DFT results

We ran PBEsol0 on monoclinic Al2 Ga1 Se4 Te2 Tl3 (space group No. 8) (remark: doubtful: it includes the strain energy of another functional's geometry) and found that its formation energy referenced to the Cm phases of Tl3Ga3Se4Te2 and Tl3Al3Se4Te2 is -16.03 meV/atom.